Calculated properties

silicon vacancy near the interface between SiO2 and Si0.75Ge0.25(001) strained to the Si lattice, 4.8 Å from interface 2 on the Si0.75Ge0.25 side, at a site with 1 Ge and 3 Si nearest neighbours by TASK (remark: one site in one model; a nearby site is lower; a lower state of another sort isn't counted; includes a wider rearrangement of the stack; the same calculation in HSE06 missed its lab check) → transition level above valence band of Si0.75Ge0.25 (-1/-2) 0.79 eV